At the DFT (PBEsol) level, Al2RhNi (Fm-3m) (remark: without LO-TO splitting) shows a maximum zone-center phonon frequency (no LO-TO splitting) of 335 cm⁻¹.
At the rev-vdW-DF2 level, SnTl2STe2 (P3m1) (remark: without LO-TO splitting) shows a maximum zone-center phonon frequency (no LO-TO splitting) of 152 cm⁻¹.
According to DFT (PBEsol), MgAgAs-type NiLuSb (at 4 gigapascals) (remark: without LO-TO splitting) has a maximum zone-center phonon frequency (no LO-TO splitting) of 210 cm⁻¹.
At the MACE-MPA-0 (machine-learned potential) level, CuAg2Mo2 (I4mm) (uniaxial strain ε = +0.8% along [001]) (remark: without LO-TO splitting) shows a maximum zone-center phonon frequency (no LO-TO splitting) of 191 cm⁻¹.
According to DFT (r2SCAN), chalcopyrite MgGeP2 ((100) in-plane biaxial strain of -2%) (remark: without LO-TO splitting) has a maximum zone-center phonon frequency (no LO-TO splitting) of 398 cm⁻¹.
At the DFT (r2SCAN) level, Al2NiMo (Fm-3m) ((001) in-plane biaxial strain of +3%) (remark: without LO-TO splitting) shows a maximum zone-center phonon frequency (no LO-TO splitting) of 323 cm⁻¹.
According to DFT (r2SCAN), ZnCuYMg (F-43m) (in the MgScCuZn lattice) (remark: without LO-TO splitting) has a maximum zone-center phonon frequency (no LO-TO splitting) of 276 cm⁻¹.
According to DFT (r2SCAN), ordered AlAs0.2Sb0.8 (R3m) (uniaxial strain ε = +2% along [1-100]) (remark: without LO-TO splitting) has a maximum zone-center phonon frequency (no LO-TO splitting) of 357 cm⁻¹.
According to DFT (PBEsol), PdMgSrGe2 (I-4m2) (remark: without LO-TO splitting) has a maximum zone-center phonon frequency (no LO-TO splitting) of 281 cm⁻¹.
According to hybrid DFT (HSE06), ZnAuTiMg (F-43m) (in the MgZrAuZn lattice) (remark: without LO-TO splitting) has a maximum zone-center phonon frequency (no LO-TO splitting) of 228 cm⁻¹.
At the DFT (r2SCAN) level, K2NiF4-type ZnRb2F4 (remark: without LO-TO splitting) shows a maximum zone-center phonon frequency (no LO-TO splitting) of 371 cm⁻¹.
At the DFT (PBEsol) level, InAl2GaAsBi3 (Pm) (at 3 GPa) (remark: without LO-TO splitting) shows a maximum zone-center phonon frequency (no LO-TO splitting) of 330 cm⁻¹.